Formula	Space group	System	Theory	Remark	Result
Co2MgCa2	Immm	-	r2SCAN	doubtful: it relaxed to a cell whose proportions differ from the given one's by over 8%	compression modulus 45 GPa
FeSi (iron monosilicide)	P21/c	+1.6% uniaxial strain along [100]	PBEsol	-	average DOS within approximately ±0.2 eV of the Fermi level 0.948 states/eV per atom; near-E_F spin polarization -24.23 %; maximum site-projected spin moment 0.791 μB; strain-induced change in total energy 3.183 meV/atom; tension-positive uniaxial stress 5.583 GPa
Bi2SnAgTe4	P2/m	at 2 GPa	PBEsol+D3(BJ)	doubtful	average DOS within approximately ±0.2 eV of the Fermi level 0.565 states/eV per atom
Pt3Ti2S4Se6	P3m1	at 2 GPa	r²SCAN+D3(BJ)	-	average DOS within approximately ±0.4 eV of the Fermi level 0.299 states/eV per atom
Ru2Co3Si10	R-3m	at 5 GPa	r2SCAN	-	volume 13.1 Å3/atom
CuPd3Pt2	P4/mmm	-	WC	-	average DOS within approximately ±0.2 eV of the Fermi level 1.554 states/eV per atom
Cu3AsTe4	Pmn21	-	PET-MAD-S 1.6 (machine-learned potential)	-	enthalpy of formation -0.06 eV atom⁻¹
CrCs4Se4	I-42m	-	MACE-MPA-0+D3(BJ) (machine-learned potential)	without LO-TO splitting	ω_max(Γ) 326 cm⁻¹